First-principles data

transition-state theory on HSE06-D3(BJ)//r2SCAN+rVV10 run on amorphous HfO2 with 6.7 OH per nm², reaction [C4H9S]* + Y(MeCp)3 → MeCp* + [C4H9S]Y(MeCp)2 (Y(MeCp)3 = tris(methylcyclopentadienyl)yttrium) at a full inhibitor layer of butanethiol (bound by BuSH + OH* → C4H9S* + H2O; 3.3 per nm²), less one molecule per cell,, 1.19 nm² cell, gas at 10 Pa (remark: not checked against measurements; from a constrained structure, not a true saddle; one patch of a glass that a learned potential made; the constraint may raise the top; the products lie above the transition state; the separated products may be too high; with estimated vibrations) finished: log10(r_net / s⁻¹) per site at 150 °C, competing reactions neglected = -19.1, log10(r_net / s⁻¹) per site at 250 °C, competing reactions neglected = -13.3, log10(r_net / s⁻¹) per site at 350 °C, competing reactions neglected = -10.5
transition-state theory on HSE06-D3(BJ)//r2SCAN+rVV10 run on amorphous SiO2 surface with an OH density of 4.1 nm⁻², MoO2Cl2 adsorbed on a full inhibitor layer of phenylphosphonic acid (bound by PhPO3H2 + OH* → PC6H6O3* + H2O; 3.4 per nm²), less one molecule per cell,, 1.45 nm² cell (remark: not checked against measurements; one patch of a glass that a learned potential made; the slab has a lower form; with estimated vibrations) finished: Arrhenius activation energy of molecular desorption at 400 °C = 1.52 eV, log10 k_des (k_des in s⁻¹) for desorption of the intact molecule at 250 °C = 3.5, log10 k_des (k_des in s⁻¹) for desorption of the intact molecule at 400 °C = 6.7, log10 k_des (k_des in s⁻¹) for desorption of the intact molecule at 550 °C = 8.8
r2SCAN+rVV10 run on clean TiN(100) surface, reaction Ru(tmm)(CO)3 → Ru(tmm)(CO)2* + CO* (Ru(tmm)(CO)3 = tricarbonyl(trimethylenemethane)ruthenium) at a full inhibitor layer of methanesulfonic acid (bound by MeSO3H → CH3SO3* + ½ H2; 5.6 per nm²), less one molecule per cell,, 1.78 nm² cell (remark: its electronic state is in doubt) finished: Bader charge of the reacting Ti atom at the transition state = 1.90 e, Bader charge of the reacting Ru atom at the transition state = 0.86 e, Bader charge of the reacting C atom at the transition state = 1.22 e
optB88-vdW//r2SCAN+rVV10 run on bare W(110), HfCl4 adsorbed on a full inhibitor layer of CF3C2H4SH (bound by CF3C2H4SH → C3H4SF3* + ½ H2; 6.1 per nm²), less one molecule per cell,, 1.48 nm² cell (remark: not checked against measurements; the reference layer relaxed to a lower form) finished: non-dissociative adsorption energy (negative if bound) = -0.51 eV